Computed values

Crystal  Symmetry  Method  Remark  Largest atomic spin magnetic moment [μB]
RbKMn2F6  I-42m  DD-RSH-CAM  not the ground state  4.727